Computed values

- cubic Ga4 N3 P1 (P-43m): PBE ΔH_mix relative to GaN (F-43m) and GaP (F-43m) 199.1 meV per atom